DFT results

compound & symmetry & case & method & remark & substitution energy [eV] \\
\hline
SrCuO2 & Cmcm & Sc substituting for Sr, 1 in 8 & SevenNet-l3i5 (machine-learned potential) & - & -1.00 \\
Mg$_{2}$Sc$_{2}$Au$_{3}$Zn & P$\bar{4}$m2, no. 115 & In incorporated on the Mg sublattice, site fraction 1/8 & GGA-PBEsol & - & 0.17 \\
Ti$_{3}$Fe$_{4}$P$_{4}$ & Immm, no. 71 & vanadium incorporated on the Ti sublattice (6-fold site), site fraction 1/9 & GGA-PBEsol & - & 1.26 \\
Ag$_{2}$Zn$_{2}$Sn & P4/mbm, no. 127 & Li incorporated on the Zn sublattice, site fraction 1/12 & GGA-PBEsol & - & -0.63 \\
Zr$_{2}$TiSn & P4/mmm, no. 123 & Hf incorporated on the Zr sublattice, site fraction 1/16 & HSE & doubtful: it includes the strain energy of another functional's geometry & 0.17 \\
ordered In$_{0.2}$Ga$_{0.2}$Al$_{0.6}$Sb & P1, no. 1 & Hg incorporated on the Al sublattice (site 3 of 3), site fraction 1/9 & HSE & doubtful: it includes the strain energy of another functional's geometry & 1.27 \\
pyrite-type PbO$_{2}$ & - & C incorporated on the O sublattice, site fraction 1/16 & GGA-PBEsol & - & 3.29 \\
Cs2KIrO6 & Fm-3m & F substituting for O, 1 in 24 & GGA-PBEsol & doubtful & -2.89 \\
GdIrIn & P31m, no. 157 & Mn incorporated on the Ir sublattice (next to 6 Gd and 3 In), site fraction 1/9 & GGA-PBEsol & - & 2.18 \\
Rh$_{7}$Pd & Fm$\bar{3}$m, no. 225 & In incorporated on the Pd sublattice, site fraction 1/4 & r²SCAN & - & -0.89 \\
Pd$_{2}$In$_{3}$ & P$\bar{3}$m1, no. 164 & Pb incorporated on the In sublattice (6-fold site), site fraction 1/18 & PET-OMAD-S (machine-learned potential) & - & 0.90 \\
Y$_{3}$Ag$_{3}$SnSe$_{8}$ & R$\bar{3}$m, no. 166 & Pb incorporated on the Ag sublattice, site fraction 1/6 & LDA & doubtful: it includes the strain energy of another functional's geometry & -0.98 \\
hexagonal Cd3SSeTe & #186 & oxygen incorporated on the sulfur sublattice (O_S), 1 in 6 & GGA-PBEsol & - & -0.10 \\
SrAgCu$_{2}$Sb$_{2}$ & P$\bar{3}$m1, no. 164 & In incorporated on the Sb sublattice, site fraction 1/8 & r2SCAN+SOC & - & 0.55 \\
V$_{6}$CrGa & Pm$\bar{3}$, no. 200 & In incorporated on the Ga sublattice, site fraction 1/4 & TM & doubtful: it includes the strain energy of another functional's geometry & 1.57 \\
In$_{3}$Ga$_{2}$AlN$_{6}$ & R3, no. 146 & Pb incorporated on the Ga sublattice (site 1 of 2), site fraction 1/4 & r²SCAN & - & 2.77 \\